{"compound": "CuAu-ordered AlGaAs2", "space_group": "P-4m2", "method": "TASK", "theoretical lowest direct band-gap energy E_dir [eV]": 1.977}
{"compound": "GaIn2Sb2As", "space_group": "P3m1", "method": "DFT-LDA", "volumetric mass density [g/cm3]": 5.772, "⟨d_NN⟩ [Å]": 2.651, "lattice parameter along the a axis [Å]": 4.369, "c-axis length [Å]": 10.75, "Sb-site bond length averaged over the 4 nearest neighbours [Å]": 2.726}